At the rev-vdW-DF2 level, Ta(NH2)(HI)I3 adsorbed on the nitrogen-terminated (10-11) face of epsilon-phase TaN (remark: some starts fell apart, so it may be short-lived) shows an intramolecular Ta–N bond length of the adsorbed species of 2.15 Å and an intramolecular N–H bond length of the adsorbed species of 1.03 Å.